Computed values

| crystal | system | method | remark | result |
|---|---|---|---|---|
| reaction Co(CH3CH(CH3)NC(CH2)NCH(CH3)CH3)(iPr-amd)* → Co(iPr-amd)* + CH3CH(CH3)NC(CH2)NCH(CH3)CH3* on Co/Si-terminated CoSi2(110) | iPr-amd: N,N'-diisopropylacetamidinate | rev-vdW-DF2 | this method missed its lab check; no saddle was found on the path | forward barrier on the proposed reaction coordinate, measured from the adsorbed reactant 0.15 eV |
| the reaction Hf(HN(CH3)2)(N(CH3)2)CpN* → Hf(N(CH3)2)CpN* + HN(CH3)2* on Hf/N-terminated HfN(100) | - | RPBE//rev-vdW-DF2 | the barrier may be far too high, as the path may not begin at the reactant's lowest pose; no saddle, as the path falls straight to the products | forward barrier on the proposed reaction coordinate, measured from the adsorbed reactant 0.33 eV |
| reaction AlCl3* → AlCl2* + Cl* on Al-terminated γ-TiAl(110) precovered with 8.8 CH3 per nm² | periodic surface cell of 1.37 square nanometres | r²SCAN+rVV10//rev-vdW-DF2 | the same calculation in rev-vdW-DF2 missed its lab check on clean surfaces' barriers; the surface itself rearranges; the layer rearranges into a lower form than its reference; the layer has a lower arrangement that the search missed; counts from the reactant's rearranged layer; the search may have missed a lower arrangement of the layer; may include a further rebuilding of the surface; the layer is metastable; no saddle, and the path may rise further; the slab's lower magnetic state isn't used | forward barrier on the proposed reaction coordinate, measured from the adsorbed reactant 0.10 eV |
| the reaction TaI5* → TaI4* + I* on Al-terminated Al3Ta(110) precovered with 5.7 I per nm² | 1.4 nm² cell | r²SCAN+rVV10//rev-vdW-DF2 | the same calculation in rev-vdW-DF2 missed its lab check on clean surfaces' barriers; the layer rearranges into a higher form than its reference, and a lower one may exist; no saddle was found on the path | forward barrier on the proposed reaction coordinate, measured from the adsorbed reactant 0.61 eV |
| elementary step MoO2F2* → MoO2F* + F* on B-covered Mo(110) with 23.2 preadsorbed B atoms per nm² | periodic surface cell of 1.12 square nanometres | rev-vdW-DF2 | this method missed its lab check on clean surfaces' barriers; the barrier may be far too high, as the path may not begin at the reactant's lowest pose; the barrier may be far too high, as the top wasn't joined to the reactant; no saddle, as the path falls straight to the products | forward barrier on the proposed reaction coordinate, measured from the adsorbed reactant 0.34 eV; E_max(proposed path) − E(gas-phase reactant) -1.49 eV |
| bond scission in Co(CO)3(NO)* to give Co(CO)3* and NO* on the CoAl(110) slab terminated by Al and Co and precovered with cobalt at 17.6 atoms/nm² | periodic surface cell of 0.91 square nanometres | rev-vdW-DF2 | this method missed its lab check on clean surfaces' barriers; it may split as it lands; no saddle was found on the path | forward barrier on the proposed reaction coordinate, measured from the adsorbed reactant 0.69 eV |
| reaction Ru(cymene)(chd)* → Ru(chd)* + cymene* on Ru(10-15) precovered with 11.8 H per nm² | 1.69 nm² cell, chd: 1,3-cyclohexadiene, cymene: p-cymene | r²SCAN+rVV10//rev-vdW-DF2 | the same calculation in rev-vdW-DF2 missed its lab check on clean surfaces' barriers; an adsorbate's ring lies on the surface, and has nearly left its metal; an adsorbed state may be short-lived; it may split as it lands; the barrier may be far too high, as the path may not begin at the reactant's lowest pose; the barrier may be far too high, as the top wasn't joined to the reactant; no saddle, as the path falls straight to the products | forward barrier on the proposed reaction coordinate, measured from the adsorbed reactant 0.58 eV |
| surface dissociation step SiF2I* + * → SiF2* + I* on Si/Ti-terminated Ti5Si3(0001) | - | RPBE//rev-vdW-DF2 | the program warned about an electronic state; the barrier may be far too high, as the top wasn't joined to the reactant; no saddle, as the path falls straight to the products | forward barrier on the proposed reaction coordinate, measured from the adsorbed reactant 0.66 eV |
| reaction Sc(Me-amd)Cp2* → Sc(Me-amd)(Cp)* + (Cp)* on Al/Sc-terminated Al3Sc(111) precovered with 6.9 H per nm² | 2.03 nm² cell, Me-amd: N,N'-dimethylacetamidinate | RPBE//rev-vdW-DF2 | the search may have missed a lower arrangement of the layer; the barrier may be far too high, as the top wasn't joined to the reactant; no saddle, as the path falls straight to the products; the reactant is unbound in this method, so this means little | forward barrier on the proposed reaction coordinate, measured from the adsorbed reactant 1.25 eV |
| H2* dissociation to 2 H* on Ir(111) pre-covered with 5.8 I atoms/nm² | periodic surface cell of 1.03 square nanometres | r²SCAN+rVV10//rev-vdW-DF2 | the same calculation in rev-vdW-DF2 missed its lab check on clean surfaces' barriers; an adsorbed state may be short-lived; only a state on top of the layer, and a chemisorbed one may have been missed; no saddle, as the path falls straight to the products; the top lies below the separated reactants or products | forward barrier on the proposed reaction coordinate, measured from the adsorbed reactant -0.23 eV |
| reaction Al(MeCp)(CH3)2* → Al(MeCp)(CH3)* + CH3* on Al-terminated D023-ZrAl3(110) | - | rev-vdW-DF2 | this method missed its lab check; no saddle was found on the path | forward barrier on the proposed reaction coordinate, measured from the adsorbed reactant 0.00 eV; E_max(proposed path) − E(gas-phase reactant) -1.58 eV |
| scission of surface-bound Ru(C2H4)Cl(CO)3 into surface-bound RuCl(CO)3 and C2H4 on the Al/Ru termination of RuAl(110) | - | optB88-vdW//rev-vdW-DF2 | the same calculation in rev-vdW-DF2 missed its lab check; a ligand is bound by another atom than usual; no saddle was found on the path | forward barrier on the proposed reaction coordinate, measured from the adsorbed reactant 1.08 eV |